{"compound": "a shorted capacitor of wurtzite Al0.67Sc0.33N (0001) between Mo(110) electrodes", "system": "8 cation planes thick, ordered alloy with zigzag chains of the rarer cation, at +1% biaxial strain, bcc Mo strained to fit the film, abrupt single-domain model, at the interface that the polarization points toward", "method": "r2SCAN+rVV10", "remark": "not checked against measurements", "number of contacts per unit area between film N and electrode Mo atoms [per nm²]": 1.2, "minimum N(film)–Mo(electrode) interatomic distance d_min [Å]": 2.68, "mean contact distance between the film's nitrogen and the electrode's molybdenum atoms [Å]": 2.68, "number of contacts per unit area between film Al and electrode Mo atoms [per nm²]": 18.9, "minimum Al(film)–Mo(electrode) interatomic distance d_min [Å]": 2.74, "mean contact distance between the film's aluminum and the electrode's molybdenum atoms [Å]": 2.98}